r2SCAN with HSE06 band edges run on SnK4O4 in P-1, O self-interstitial (O_{i}), optimal growth conditions for forming the defect finished: formation energy with Fermi level in mid gap = 1.48 eV
r²SCAN run on Fe3MnSi8 (104) surface in P4/mmm, terminated by 4 Si, with MnFe3 beneath finished: surface energy = 1.6 J/m²
r²SCAN run on Tb2Ni2Sn in P4/mbm, (201) surface, ending in Ni over Tb finished: work function = 3.6 eV
r²SCAN run on Nb8Cu2O21 (100) surface in C2/m, Nb-terminated, with 2 O beneath, from the bulk band edges finished: ionization energy = 4.7 eV
r²SCAN run on InIr2Nb2Sb (001) surface in I-42d, terminated by a half-occupied layer of Ir, with Nb2InSb beneath finished: work function = 4.1 eV
r2SCAN+rVV10 run on α-PbO in P4/nmm, neutral Pb vacancy, Pb-rich finished: unrelaxed formation energy = 5.59 eV, change of net moment = 0.0 μB
r²SCAN run on Ca2In9Ga in P4/mmm, (001) surface, ending in InGa over 2 In and, on the other side, ending in 2 In over Ca finished: mean surface energy = 0.45 J/m², mean tensile surface stress averaged over directions = 1.3 N/m
r2SCAN with HSE06 band edges run on ZrGeO4 in I41/a, Ge vacancy finished: transition level above valence band (-1/-2) = 2.29 eV, transition level below conduction band (-1/-2) = 3.48 eV, transition level above valence band (-2/-4) = 2.39 eV, transition level below conduction band (-2/-4) = 3.39 eV
r2SCAN+rVV10 with HSE06 band edges run on C6H6N4O3Pb in P-1, Pb vacancy (VPb), chemical potentials set by the host's decomposition products (remark: further charges may be stable) finished: formation energy with Fermi level in mid gap = 3.80 eV
r²SCAN run on PdCaBa3O6 (10-11) surface in R-3c, Ba-terminated, with O beneath, from the bulk band edges finished: electron affinity = 1.9 eV
r²SCAN run on L12 CuNi3 (110) surface, terminated by a half-occupied layer of Ni, with NiCu beneath finished: outer atoms move out from slab middle (Ni) = -0.16 Å
r2SCAN with HSE06 band edges run on TiIn2O5 in Pnma, Ti self-interstitial (Ti_{i}) (remark: further charges may be stable) finished: unpaired electrons (charge +4) = 0.00, unpaired electrons (charge +3) = 1
r2SCAN+rVV10 with HSE06 band edges run on MgEr2Se4 in Fd-3m, Er vacancy (VEr), optimal growth conditions for forming the defect (remark: further charges may be stable) finished: formation energy with Fermi level at valence band top (charge +3) = 1.66 eV, formation energy with Fermi level at valence band top (charge +2) = 1.89 eV, formation energy with Fermi level at valence band top (charge +1) = 2.36 eV, formation energy with Fermi level at valence band top (charge -1) = 4.42 eV, formation energy with Fermi level at valence band top (charge -2) = 4.95 eV, formation energy with Fermi level at valence band top (charge -3) = 6.33 eV
r2SCAN with HSE06 band edges run on Nb3Sc11O24 in P1, substitutional Zr on the Sc site (ZrSc), Wyckoff site 1a, x = 0.18, y = 0.36, z = 0.88 finished: emission width at 300 K (hole capture at charge 0) = 0.64 eV
r2SCAN+U run on Cs2KMoF6 in Fm-3m, (110) surface, ending in 2 F over Cs2KMoF2, from the bulk band edges finished: electron affinity = 0.8 eV
r2SCAN with HSE06 band edges run on RbSn2(PO4)3 in R-3, N on O's site, site 18f at 0.09 0.86 0.7 finished: emission width at 300 K (hole capture at charge -1) = 0.80 eV
r²SCAN run on NbTaLi2O6 in R3, neutral O vacancy (VO), Wyck. 9b, frac. coords. 0.05 0.7 0.28, O-rich environment finished: unrelaxed formation energy = 6.80 eV, change of net moment = 0.0 μB
r²SCAN run on Sc2InSe4 in Cmcm, (100) surface, ending in Sc2InSe4 over Sc2InSe4 finished: tensile surface stress averaged over directions = 1.1 N/m
r2SCAN+rVV10 with HSE06 band edges run on V2O3(SeO3)2 in P21/c, C on O's site, site 4e at 0.06 0.54 0.84 (remark: further charges may be stable) finished: emission width at 300 K (hole capture at charge +1) = 0.58 eV
r2SCAN with HSE06 band edges run on Ga2Ca3P4 in C2/c, P-on-Ga antisite (PGa) (remark: further charges may be stable) finished: transition level above valence band (+2/0) = 0.44 eV, transition level below conduction band (+2/0) = 1.24 eV, transition level above valence band (0/-2) = 1.13 eV, transition level below conduction band (0/-2) = 0.55 eV
r2SCAN with HSE06 band edges run on Ga5Y3O12 garnet, Y-on-Ga antisite (YGa), Wyckoff site 16a, (x, y, z) = (0, 0, 0), atomic chemical potentials minimizing the defect formation energy finished: formation energy with Fermi level at valence band top (charge +1) = -0.21 eV, formation energy with Fermi level at valence band top (charge 0) = 0.59 eV
r²SCAN run on L12 Ni3Mn, neutral Mn vacancy (VMn), manganese-rich environment finished: unrelaxed formation energy = 3.12 eV, change of net moment = -3.9 μB
r²SCAN run on L12 NbZn3 in Pm-3m, (100) surface, ending in 2 Zn over NbZn finished: work function = 3.3 eV
r2SCAN with HSE06 band edges run on MgS2O7 in P-1, C on O's site, site 2i at 0.22 0.52 0.86 finished: zero phonon line (hole capture at charge -1) = 4.42 eV, relaxation energy (hole capture at charge -1) = 2.19 eV, emission peak if radiative (hole capture at charge -1) = 2.23 eV, emission width at 300 K (hole capture at charge -1) = 0.90 eV